{"compound": "AgLuS2", "space_group": "R-3m", "method": "DFT (r2SCAN)", "bulk modulus [GPa]": 73}